Calculated properties

With WC, we obtain for Ta3W5 [P4/mmm] a density of states within about 0.2 eV of the Fermi level of 0.448 states/eV per atom.
With DFT-HSE06, we obtain for PtPb2 [Fm-3m, cubic] (with the lattice vectors of PtIn2) a density of states within about 0.2 eV of the Fermi level of 0.319 states/eV per atom and a mean Fermi velocity of 11.36 10⁵ m/s.
Calculations on NbPd3Zn2 [P4/mmm, tetragonal] with DFT-HSE06 yield a density of states within about 0.2 eV of the Fermi level of 0.309 states/eV per atom.
With M11-L, we obtain for Hf2SiN4 [P-3m1, trigonal] (with the lattice vectors of Hf2CN4) a density of states within about 0.2 eV of the Fermi level of 0.044 states/eV per atom.